Q: What does PET-OMat-S+D3(BJ) (machine-learned potential) give for monoclinic Ba$_2$BiTaO$_6$ (-1.5% uniaxial deformation along [010])?
A: The strain energy is 1.642 meV per atom and the stress along the uniaxial loading direction (positive for tension) is -2.212 GPa.

Task: estimate the r2SCAN result for orthorhombic Cu$_2$HgSnSe$_2$S$_2$ [Fmm2, no. 42] (+1.6% biaxial strain in (001), no Poisson relaxation).
Answer: strain energy 4.560 meV per atom and average of the two in-plane principal stresses (tension taken as positive) 2.089 GPa

Task: estimate the MACE-MPA-0 (machine-learned potential) result for orthorhombic La$_2$NiCuSi$_4$ (lanthanum nickel copper silicide) [Amm2, no. 38] ((001) in-plane biaxial strain of +1.2%).
Answer: strain energy 2.428 meV per atom and average of the two in-plane principal stresses (tension taken as positive) 1.734 GPa

Task: estimate the MACE-MPA-0+D3(BJ) (machine-learned potential) result for trigonal Ga$_7$AlTe$_3$Se$_5$ [P3m1, no. 156] ((0001) in-plane biaxial strain of -1.5%).
Answer: strain energy 3.165 meV per atom and average of the two in-plane principal stresses (tension taken as positive) -1.296 GPa

Task: estimate the PBEsol result for tetragonal Rb$_2$Al$_2$PbSn intermetallic [P4mm, no. 99] (+6.75% [110]/[001] shear strain).
Answer: strain energy 4.264 meV per atom and stress in shear 0.625 GPa

Task: estimate the MACE-MPA-0 (machine-learned potential) result for monoclinic HfZrTa$_4$Mo$_2$C$_6$ [Pm, no. 6] ((010) in-plane biaxial strain of +0.75%).
Answer: strain energy 2.251 meV per atom and average of the two in-plane principal stresses (tension taken as positive) 3.827 GPa

Q: What does PBEsol give for orthorhombic Au$_6$InSb (gold indium antimonide) [Pmm2, no. 25] (+3% [100] uniaxial strain, lateral dimensions fixed)?
A: The strain energy is 7.482 meV per atom and the stress along the uniaxial loading direction (positive for tension) is 4.298 GPa.

Task: estimate the PET-OMAD-S (machine-learned potential) result for BC8 elemental silicon (-1.5% uniaxial deformation along [110]).
Answer: strain energy 1.221 meV per atom and stress along the uniaxial loading direction (positive for tension) -1.625 GPa

Q: What does PET-OMAD-S (machine-learned potential) give for α-magnesium pyrovanadate [P2$_1$/c, no. 14] (-2% uniaxial deformation along [010])?
A: The strain energy is 1.968 meV per atom and the stress along the uniaxial loading direction (positive for tension) is -2.713 GPa.

Q: What does PET-OMat-S (machine-learned potential) give for scheelite SrWO4 [I41/a] (+3% uniaxial strain along [110])?
A: The strain energy is 3.026 meV per atom and the stress along the uniaxial loading direction (positive for tension) is 2.079 GPa.

Q: What does MACE-MPA-0 (machine-learned potential) give for Ta5NbMo6 [Immm] (-1.5% biaxial strain in the (100) plane)?
A: The strain energy is 8.043 meV per atom and the average of the two in-plane principal stresses (tension taken as positive) is -5.230 GPa.

Q: What does MACE-MPA-0 (machine-learned potential) give for Na2ScTiO4 [P2/m] (+2.4% biaxial strain in the (001) plane)?
A: The strain energy is 9.593 meV per atom and the average of the two in-plane principal stresses (tension taken as positive) is 5.373 GPa.

Q: What does SOGGA11 give for Mg3BN3 [P4/mmm] (-0.75% biaxial strain in the (100) plane)?
A: The strain energy is 1.204 meV per atom and the average of the two in-plane principal stresses (tension taken as positive) is -2.214 GPa.

Q: What does r2SCAN give for antiperovskite Ba3SnO [Pm-3m] (+3% biaxial strain in the (001) plane, other dimensions held)?
A: The strain energy is 15.68 meV per atom and the average of the two in-plane principal stresses (tension taken as positive) is 2.431 GPa.

Q: What does rigid-ion Morse (force field) give for orthorhombic SnGeO$_4$ [Cmmm, no. 65] (+2.4% biaxial strain in (100), no Poisson relaxation)?
A: The strain energy is 20.31 meV per atom and the average of the two in-plane principal stresses (tension taken as positive) is 11.99 GPa.

Task: estimate the HSE06 result for hexagonal LuNi$_5$ intermetallic [P6/mmm, no. 191] (+3% [0001] uniaxial strain, lateral dimensions fixed) (remark: doubtful).
Answer: strain energy 9.053 meV per atom and stress along the uniaxial loading direction (positive for tension) 6.887 GPa